Computed values

We ran r2SCAN+rVV10 on the reaction Si-H + NH3 → Si-NH2 + H2 of one molecule with one Si-H bond in amorphous SiCN:H with a hydrogen content of 39 at.% (simulation cell Si$_{36}$N$_{22}$C$_{28}$H$_{54}$) (at one 1.49 Å bond picked for a low product, with the attacked Si bonded to 1 H, 2 N and 1 C, and the leaving H to 1 Si, with the molecule beside it, before it reacts) (remark: the glass is a bond-switching model) and found that its r(Si_attacked–H_leaving) is 1.49 angstrom, its internuclear distance r between the attacked silicon and the nitrogen of the attacking molecule is 3.50 angstrom, its internuclear distance r from the transferred H to the N of the attacking molecule is 1.02 angstrom and its distance of the transferred hydrogen atom from the leaving hydrogen atom is 2.51 angstrom.